Calculated properties

Compound	Case	Functional	Remark	Activation barrier relative to the adsorbed reactant [eV]
the reaction (Cp)* → cyclo[CCHCHCHCH]* + H* on Si-terminated PtSi(011) (axes b < a < c) precovered with 15.8 Si per nm²	1.58 nm² cell	RPBE//rev-vdW-DF2	the surface itself rearranges; the layer rearranges into a higher form than its reference, and a lower one may exist; an adsorbed state may be short-lived; the search may have missed a lower arrangement of the layer	1.34